Calculations on a SrSn (001)/Ga3PO7 (11-20) stack with r2SCAN+rVV10 with HSE06 band edges (remark: this method failed a lab check: a barrier's change between two metals on one substrate) yield an E_c − E_F at the interface of 1.08 eV and an E_F − E_v at the interface of 4.38 eV. Calculations on AlInAs2 (100) [zincblende (110)] deposited on Gd3NbO7 (100) with r2SCAN+rVV10 with HSE06 band edges (remark: 4f levels left out) yield a band offset VBM(film) − VBM(substrate) of 2.22 eV and a band offset CBM(film) − CBM(substrate) of -0.640 eV. With r2SCAN+rVV10, we obtain for Nb (110)/AgAuF4 (100) (remark: this method failed a lab check: work of separation) a work of separation W_sep of 5.09 J/m^2. With r2SCAN+rVV10, we obtain for BaZnOS (010)/AlP (100) a work of separation W_sep of 0.577 J/m^2, a minimum distance across the interface d_min of 2.43 angstrom and an interface dipole Δ of -1.21 eV. With DFT-HSE06, we obtain for CdZn7Se8 [F-43m] a hole Fermi surface complexity factor (HSE06) of 1.9, a smallest principal hole effective mass (HSE06) of 0.71 mₑ, a largest eigenvalue of the HSE06 hole effective mass tensor of 0.71 mₑ, a minimum vertical separation between the two highest valence bands near the VBM (HSE06) of 0.00 eV, an assured hole Fermi surface complexity factor (HSE06) of 1.9 and an assured HSE06 hole DOS effective mass of 1.09 mₑ. With r2SCAN+rVV10 with HSE06 band edges, we obtain for Pnma Ba3GeO(010) on F-43m BN(110) a band offset VBM(film) − VBM(substrate) of 3.73 eV and a band offset CBM(film) − CBM(substrate) of -1.48 eV. With r2SCAN+rVV10, we obtain for FeP2 (101)/ZnSe (100) a work of separation W_sep of 1.08 J/m^2, a minimum distance across the interface d_min of 2.28 angstrom and an interface dipole Δ of 0.361 eV. With r2SCAN+rVV10, we obtain for TiSi (110)/BaO (100) (remark: this method failed a lab check: work of separation) a work of separation W_sep of 1.27 J/m^2.